Computed values

formula	space group	case	theory	remark	vertical emission energy if radiative (electron capture at charge +6) [eV]	vertical photoionization energy (electron release from charge +5) [eV]	vertical emission energy if radiative (hole capture at charge +5) [eV]	vertical photoionization energy (hole release from charge +6) [eV]
hafnium dioxide (HfO2)	Pca21, no. 29	C_O, oxygen site having 4 hafnium neighbours, mean distance 2.18 Å, excess of spin-up over spin-down worth 0 μB at charge +6 and 1 μB at charge +5, charge +5 relaxed to a metastable form	hybrid DFT (HSE06)	it has rearranged away from the named sites; one charge is never the lowest (negative U); an unsure charge correction; a lower structure may be missing; such energies were too low in their lab check	0.83	3.13	2.96	5.26